Q: What does HSE06 give for V_O defect in amorphous InGaZnO4 generated with a cooling rate of 270 K/ps (sample #8, 168 atoms) (remark: a learned potential made the glass; not checked against measurements; the RPA puts such levels lower in energy)?
A: The E_CBM − ε(+2/0), each charge state in its own ground-state site is 0.03 eV.